r²SCAN gives an isolated [21̄1̄0] nanowire with a diameter of 1.08 nm, made of Ni₂Al₃ [P3̄m1] (27 atoms per repeat, as Al16Ni11) a mean bond-length relaxation (d_relaxed − d_ideal)/d_ideal from the ideal cut of -1.0 % and a maximum transverse internuclear separation d_max in the wire of 9.7 angstrom.
r²SCAN predicts that an O atom (bonded to 2 In and 1 Zn; to 3 In and 1 Zn without the defect; 3.25 Å from the defect) at interstitial H (charge +1; as a hydroxyl; nearest metals Zn at 2.5 Å, In at 2.7 Å, Zn at 3.0 Å, Zn at 3.1 Å and Ga at 3.4 Å) in low-density amorphous InGaZnO₄ (5.24 g/cm³) (remark: not checked against measurements; a learned potential made the glass; includes a lasting rearrangement of the glass; without the cell's charged background, about 0.2 eV higher per unit of positive charge; with the core hole its sign may differ) has an O 1s XPS binding energy shift (initial-state approximation) referenced to the mean of all O sites in the defect-free film of -0.58 eV and an initial-state O 1s core-level shift (CLS) from the same atom's binding energy in the pristine structure of -0.10 eV.
r²SCAN+rVV10//rev-vdW-DF2 predicts that dissociation of adsorbed CH₄ into CH₃* and H* on Al-terminated NiAl(100) (remark: the same calculation in rev-vdW-DF2 missed its lab check) has a forward activation barrier from the adsorbed reactant of 0.95 eV and an energy of the activated complex relative to the reactant in the gas phase of 0.84 eV.
r²SCAN predicts that an O atom (bonded to 1 Ga and 3 Zn; 3.59 Å from the defect) at interstitial H (charge -1; as a hydroxyl; nearest metals Ga at 2.3 Å, Ga at 2.4 Å, In at 2.8 Å, In at 2.8 Å and Zn at 2.9 Å) in amorphous In-Ga-Zn oxide (In:Ga:Zn = 1:1:2) (remark: not checked against measurements; a learned potential made the glass; it may ionize in a larger cell; metals trap two of the electrons, and in HSE06 such forms are almost never as stable as charge +1; includes a lasting rearrangement of the glass; without the cell's charged background, about 0.2 eV higher per unit of positive charge; with the core hole its sign may differ) has an O 1s XPS binding energy shift (initial-state approximation) referenced to the mean of all O sites in the defect-free film of 0.53 eV and an initial-state O 1s core-level shift (CLS) from the same atom's binding energy in the pristine structure of -0.08 eV.
HSE06 ΔSCF on r²SCAN+rVV10 geometries gives a surface O atom (bonded to H and 2 Hf; accepting an H bond from O; 0.3 Å below the adsorbate-free surface's top heavy atom) beside reacted Cl2 (split into Cl (on Hf) and Cl (on N)) on monoclinic HfO₂(001) after amination, with bridge-bonded NH₂ at 3.8 nm⁻² and bridge-bonded OH at 3.8 nm⁻² (coverage 0.95 per nm²) (remark: its lab check passed, but had no case like this; the surface is metastable, as it has a lower form; other products may be lower) a BE(O 1s) relative to E_vac of the surface prior to adsorption (single-line experimental calibration) of 536.48 eV and a ΔE_B(O 1s) relative to the substrate line of 1.78 eV.
PBEsol on HSE06 geometries gives a C dangling bond (backed by three Si) with added NH2 (charge +1; spin moment 1 μB; 0.6 Å into the amorphous SiO2 from the interface at the C face (000-1) of 4H-SiC; nearest its centre are N at 0.1 Å, H at 1.0 Å and H at 1.1 Å) in a stack of SiO₂ on the {0001} faces of 4H-SiC (remark: atoms' shifts narrowly missed their lab check; one small model of the interface) an initial-state shift in the 1s binding energy of one carbon atom caused by the defect centered 1.3 Å away of 2.27 eV, an initial-state shift in the 2p binding energy of one silicon atom caused by the defect centered 2.6 Å away of 0.88 eV, a defect-induced O 1s core-level binding energy shift (initial-state approximation, single atom at 2.7 Å from the defect centre, lower-valued of 2 groups there) of 0.47 eV, a defect-induced initial-state O 1s binding-energy shift for one atom 2.7 Å from the defect center (higher-valued of 2 site types at that distance) of 0.79 eV, an initial-state shift in the 2p binding energy of one silicon atom caused by the defect centered 2.7 Å away of 0.59 eV and an initial-state shift in the 2p binding energy of one silicon atom caused by the defect centered 2.8 Å away of 0.71 eV.
RPBE on rescaled r²SCAN geometries gives chlorine trapped by the molybdenum vacancy in molybdenum phosphide [P6̄m2] (Cl next to 2 Mo and 6 P) (remark: not checked against measurements) an interstitial Cl–vacancy binding energy without zero-point correction (positive = attractive) of 3.46 eV and an E_b(Cl–vacancy) for interstitial Cl (positive = bound, incl. r²SCAN ZPE) of 3.48 eV.
r²SCAN+rVV10 predicts that the band of the Hf-O stretch of O bonded to Hf and Si (mixed with the Hf-O stretch of OH bonded to Hf; one mode per cell) at the reacting site after the step Hf-O-H* + SiH(NMe2)3 → Hf-O-SiH(NMe2)2* + HNMe2 (earlier: HfCl4 binds at O-H and loses Cl as HCl, then H2O replaces the grafted group's Cl with OH, releasing HCl (three times)) on alpha-cristobalite SiO₂ (101) surface carrying 4.9 × 10¹⁴ single silanols/cm² (1.6 nm² cell) (remark: the product may have lower forms) has a d_avg of the bonds involved in the stretching mode of 2.060 angstrom and an interatomic force constant along the bond axis, from the Cartesian Hessian of 10.3 eV/Å².
ωB97M-V/SMD//B3LYP-D4 with no outer waters predicts that [Pt(C₃H₂O₄)(OH)(H₂O)]⁻(aq) (square planar, singlet, ligand bound by 2 carboxyl O; ligand, in any protonation state: malonate) has a Wiberg bond order, Pt–carboxyl O (minimum) of 0.34, a largest Wiberg index of the Pt–O bonds to carboxyl donor atoms of 0.43, a Wiberg bond index (WBI) between Pt and the hydroxo ligand of 0.49 and a Wiberg index of the platinum–water bond of 0.31.
r²SCAN gives an O atom (bonded to 2 Ga and 1 Zn; 3.08 Å from the defect) at an O vacancy holding one H (charge -1; as H on metal; the missing O was bonded to 1 Ga and 2 Zn; nearest metals Zn at 1.5 Å, Ga at 1.6 Å, Zn at 1.9 Å, Ga at 3.2 Å and Zn at 3.2 Å) in non-crystalline Ga-Zn oxide of metal composition Ga:Zn = 1:2 (remark: such values missed their lab check; a learned potential made the glass; metals trap two of the electrons, and in HSE06 such forms are almost never as stable as charge +1) a ¹⁷O quadrupole coupling C_Q (eQV_zz/h) of 4.59 MHz and an EFG tensor asymmetry of 0.58.
r²SCAN predicts that an interstitial Co atom in densified a-SiO₂ (charge +1, Fermi level at mid-gap, mean over cells' lowest sites) (remark: not checked against measurements; the glass is a bond-switching model) has a solution energy referenced to bulk Co of 2.37 eV and an E_sol (ref. free Co atom) of -2.26 eV.
LAK ΔSCF on r²SCAN geometries gives an N atom (bonded to 6 Ti at 2.12 to 2.27 Å; 2.9 Å from the defect's centre; 2.2 Å into the electrode from the electrode's outer plane) at O on N's site (in the electrode's outer plane) in a stack of a-ZrO₂ between two TiN(001) contacts (5.2 extra O/nm²) (remark: atoms' shifts narrowly missed their lab check; one small model of the interface) a change in the same atom's N 1s binding energy on introducing the defect of 0.08 eV.
CCSD(T)//ωB97X-D3(BJ) predicts that gas-phase abstraction from VOCl₃ by CH₃ to form VOCl₂ and CH₃Cl (remark: the same calculation in ωB97M-V missed its lab check on activation energies; its basis overbinds saddles with such heavy atoms, so the barrier is probably too low) has a ΔH‡ (298 K, doublet path, vs. separated reactants) of 23.3 kJ mol⁻¹.
ωB97M-V/C-PCM//B3LYP-D4 gives the aqueous InCl₂(H₂O)-NHIn(OH)₂(H₂O) + HCl reaction (In–N cleavage, InN cluster model) (3 further explicit waters, etchant at 1 mol/L, its parts already together, a path on which the metal first binds the new group) (remark: this method missed its lab check; includes the metal's uptake of water; the metal may hold too few waters; forms with a further bridge, which can be much lower, were left out) a reactant-complex free energy at 25 °C, referenced to the free reactants of -100.4 kJ mol⁻¹, a free energy of the In–Cl bond-forming transition state TS1 relative to the isolated reactants at 25 °C of -92.3 kJ mol⁻¹, a Gibbs free energy of the intermediate (bond intact, new non-water ligand on the metal) relative to the separated reactants at 25 °C of -110.2 kJ mol⁻¹, a G_rel of the second TS (In–N bond rupture with 2 H transfers, 25 °C, isolated reactants = 0) of -40.1 kJ mol⁻¹ and a relative Gibbs energy of the post-reaction complex (25 °C, separated reactants as zero) of -125.5 kJ mol⁻¹.
r²SCAN+rVV10 gives the band of the C-C stretch of C bonded to two C and two Mo (mixed with the bend of CH bonded to two C and two Mo; C-C stretch of CH bonded to two C and Mo; one mode per cell) at the reacting site after the step C5H5* → C5H4* + H* (earlier: Cp is adsorbed alone) on bare Mo(110) (1.1 nm² cell) (remark: the product may have lower forms) a d_avg of the bonds involved in the stretching mode of 1.449 angstrom, an interatomic force constant along the bond axis, from the Cartesian Hessian of 22.7 eV/Å² and a share of the assigned vibration in the band of 34 %.
r²SCAN+rVV10 predicts that the band of the bend of SiH bonded to Ge and two Si (mixed with the bend of SiH bonded to three Si; 2 modes per cell) at the reacting site after the step SiHCl3(g) → SiHCl2* + Cl* (at two bonded surface atoms (bare Ge and bare Ge)) on otherwise H-passivated (110) surface of Si (1.3 nm² cell) (remark: not checked against measurements; the product may have lower forms) has an infrared band strength per cell for out-of-plane polarisation of 0.1 km/mol.
DD-r²SCAN predicts that a vanadium dopant on a Ti site in rutile (titanium dioxide) (net spin 0 μB at charge +1 and 1 μB at charge 0) (remark: depends on the cell's size; such values missed their lab check) has an energy released on relaxing charge state +1 from the equilibrium geometry of charge state 0 to its own of 1.13 eV, a Huang–Rhys factor on the q = +1 potential energy surface, starting from the q = 0 structure of 28, a 1D effective phonon energy ħΩ, charge +1, +1/0 CCD of 34 meV, an energy released on relaxing charge state 0 from the equilibrium geometry of charge state +1 to its own of 1.32 eV, a Huang–Rhys factor on the q = 0 potential energy surface, starting from the q = +1 structure of 40 and a 1D effective phonon energy ħΩ, charge 0, +1/0 CCD of 29 meV.
DD-PBE0 on HSE06 geometries predicts that As on C's site next to interstitial C in C [Fd-3m] (charge +2, spin 1/2, about Cs symmetry, nucleus: C with 3 C at 1.31 to 1.43 Å, part of the defect and with the most spin) has a carbon-13 contact hyperfine coupling of 109 MHz, a dipolar part of the ¹³C hyperfine interaction, (A∥ − A_iso)/2 of 67.8 MHz and a Voronoi atomic spin population ρ of 0.571 electrons.
HSE predicts that the N-Fe pair (Nᵢ–Fe_Ga) in wurtzite gallium nitride (charge 0, spin 2, about Cs symmetry, nucleus: Ga with 4 N at 1.93 to 1.96 Å, 3.18 Å from the atom with the most spin, mean of 2 alike) has a C_Q(⁶⁹Ga) of -4.55 MHz, an asymmetry parameter of the electric-field-gradient (EFG) tensor of 0.70, a Voronoi atomic spin population ρ of 0.006 electrons, a spin-up minus spin-down s occupation in the atom's PAW sphere of 0.001 electrons, a N_p↑ − N_p↓ in the atom's PAW sphere of 0.004 electrons and a d-projected spin magnetization within the atom's PAW sphere of 0.002 electrons.
HISS predicts that Pb on Ga's site in β-Ga2O3 [C2/m] (on the Ga site with 6 O neighbours at a mean 2.00 Å, net spin 0 μB at charge +1 and 1 μB at charge 0) (remark: one charge is never the lowest (negative U); the host also self-traps holes; from an extrapolated curve; such barriers missed their lab check, and real ones can be far lower) has a nonradiative hole capture barrier in the Marcus approximation, charge state 0 before capture of 1.41 eV.
HSE06 on r²SCAN+rVV10 geometries predicts that orthorhombic antipolar HfO₂ (space group No. 61, Pbca) containing erbium on 6.25% of its cation sites and charge-balancing oxygen vacancies on 1.56% of its O sites (clamped to the polar phase's (001) plane at -2% biaxial strain, in its own lowest orientation, one quasi-random Hf30Er2O63 cell) (remark: not checked against measurements; 4f levels left out) has a calculated electronic band gap (counting any defect levels) of 5.44 eV.
optB88-vdW//rev-vdW-DF2 predicts that the reaction Pt(CH3)3(Cp)* → Pt(cyclo[CCHCHCHCH])(CH3)3* + H* on Si-terminated PtSi(011) (axes b < a < c) precovered with 2.5 H per nm² (1.58 nm² cell) (remark: the same calculation in rev-vdW-DF2 missed its lab check on clean surfaces' barriers) has a forward activation barrier from the adsorbed reactant of 0.63 eV and a coverage-induced shift of the transition-state energy from its clean-surface value, both relative to the gas phase of -0.03 eV.
r²SCAN predicts that the Sc-F pair (ScSi–FC) in 4H-silicon carbide (in its lowest form at each charge) (remark: not checked against measurements) has a transition level ε(2+/+) measured from the VBM of 1.01 eV, a pressure coefficient of the (+2/+1) transition level relative to the valence band maximum of 1 meV/GPa and a pressure coefficient of E_C − ε(+2/+1) of 1 meV/GPa.
B3LYP-D4/C-PCM with no outer waters gives [WO₃(C₂H₄NO₂)₂]2- in aqueous media (distorted octahedral, singlet, ligand bound by 2 amine N and 1 carboxyl O; ligand, in any protonation state: glycinate) a W–O(carboxyl) bond length of 2.186 angstrom, a r_min(W–N_amine) of 2.323 angstrom, a longest bond length from W to the ligand's amine N of 2.397 angstrom, a r_min(W–O_oxo) of 1.770 angstrom and a longest bond length from W to oxo of 1.779 angstrom.